Simulation summary

ZrCp(NMe2)3 adsorbed on bare Rh(111) (molecularly adsorbed at 1.01 per nm²) was studied in r²SCAN+rVV10, where its shortest bond length between an N atom of the adsorbate and an Rh atom of the surface equals 2.13 Å, its largest Δd(Zr-N) on adsorption equals 0.136 Å, its largest Δd(Zr-C) on adsorption equals 0.106 Å and its largest Δd(C-H) on adsorption equals 0.018 Å.